LDA+U run on CuClI (P-1), P-1 atomic arrangement with 54% mixed pairs finished: electronic DOS in a window of about ±0.4 eV centered on the Fermi energy = 0.479 states/eV per atom
LAK run on W2B3 (Imm2), (100)-plane biaxial strain: +1% finished: calculated band-gap energy = 0.0 eV